## Fm-3m BaSe(100) on I4/mmm Sr4P2O(001)
r2SCAN+rVV10 results
work of separation (WoS): 1.09 J m⁻²
minimum atom–atom distance between film and substrate: 3.00 Å
interface dipole: 0.331 eV

## PbYTaO<sub>6</sub> (P2<sub>1</sub>/c)
DFT (r2SCAN) results
B<sub>0</sub>: 129 GPa

## 2D heterostructure SnSe/PtTeSe
r2SCAN+rVV10 results
interlayer binding energy: 22.4 meV Å⁻²
interlayer distance: 3.14 Å
interface dipole: -0.443 eV

## Au (110)/PbBr<sub>2</sub> (001)
r2SCAN+rVV10 results
remark: this method failed a lab check: work of separation
work of separation (WoS): 0.658 J m⁻²

## Cu (110) on SrO (100), fit 2
r2SCAN+rVV10 with HSE06 band edges results
remark: this method failed a lab check: a barrier's change between two metals on one substrate
barrier height Φ<sub>Bn</sub>: 1.45 eV
barrier height Φ<sub>Bp</sub>: 3.32 eV

## DyB₂C (P4₂/mbc)
DFT (r2SCAN) results
remark: 4f levels left out
calculated energy band gap: 0.00 eV

## Pnma BeAl2O4(101) on 4H SiC(11-20)
r2SCAN+rVV10 results
work of separation (WoS): 1.97 J m⁻²
minimum atom–atom distance between film and substrate: 1.68 Å
interface dipole: -0.374 eV

## Ni (100)/BaTe (100)
r2SCAN+rVV10 results
remark: this method failed a lab check: work of separation
work of separation (WoS): 1.49 J m⁻²

## CdSe–Cd<sub>0.3125</sub>Mg<sub>0.6875</sub>Se heterointerface (substrate: Zn<sub>0.375</sub>Cd<sub>0.625</sub>Se(001))
HSE06+SOC results
band offset CBM(second layer) − CBM(first layer): 0.835 eV
band offset VBM(first layer) − VBM(second layer): 0.536 eV
calculated band gap of the first layer: 1.33 eV
calculated band gap of the second layer: 2.70 eV

## In (001) on monoclinic HfO<sub>2</sub> (10-1), fit 4
r2SCAN+rVV10 with HSE06 band edges results
remark: this method failed a lab check: a barrier's change between two metals on one substrate
barrier height Φ<sub>Bn</sub>: 1.88 eV
barrier height Φ<sub>Bp</sub>: 3.79 eV

## a-Ta<sub>0.6</sub>Nd<sub>0.4</sub>O<sub>1.28</sub>N<sub>0.55</sub>/4H-SiC interface
r2SCAN with hybrid band edges results
remark: a learned potential made the glass; this method failed a lab check: barrier for electrons; 4f levels left out
band offset CBM(insulator) − CBM(semiconductor): -0.441 eV

## SrTe (100)/PbSe (100)
r2SCAN+rVV10 results
work of separation (WoS): 0.439 J m⁻²
minimum atom–atom distance between film and substrate: 3.20 Å
interface dipole: -0.405 eV

## Ag (100)/Mg<sub>3</sub>Sb<sub>2</sub> (10-11)
r2SCAN+rVV10 results
remark: this method failed a lab check: work of separation
work of separation (WoS): 1.03 J m⁻²

## NbPd<sub>3</sub> (001) on NaCl (100), fit 2
r2SCAN+rVV10 with HSE06 band edges results
remark: this method failed a lab check: a barrier's change between two metals on one substrate
barrier height Φ<sub>Bn</sub>: 2.27 eV
barrier height Φ<sub>Bp</sub>: 4.42 eV

## NaBr (100)/RbYS<sub>2</sub> (0001)
r2SCAN+rVV10 results
work of separation (WoS): 0.128 J m⁻²
minimum atom–atom distance between film and substrate: 3.37 Å
interface dipole: 0.446 eV

## Ga2Ti2O7 (C2/m)
DFT (r2SCAN) results
calculated energy band gap: 2.95 eV